formula; space group; functional; remark; formation energy [eV/atom]
ScCr2AlO6; R3; hybrid DFT (HSE06); -; -2.86
monoclinic ordered BiAsSe2Te0.25S0.75; Pm; rev-vdW-DF2; -; -0.23
tetragonal Al6CaPd; P4/mmm; hybrid DFT (HSE06); doubtful: it includes the strain energy of another functional's geometry; -0.45
trigonal Cd2HgMg3Se6; P3m1; DFT-PBEsol; -; -0.82